HSE06 predicts that Cl6 Rb2 Sb1 Tl1 in #225 has a calculated smallest direct gap of 1.99 eV.

HSE06 predicts that Cl3 Mn1 in #148 has a calculated smallest direct gap of 1.20 eV and a calculated density of 2.97 g/cm³.

r2SCAN+U gives Co2 Cs1 O4 in #82 a calculated smallest direct gap of 1.54 eV.

As measured, LiGaO2 (orthorhombic, Pna21) has a band gap of 5.6 eV. HSE06 gives α-LiGaO2 in R-3m a calculated smallest direct gap of 6.13 eV.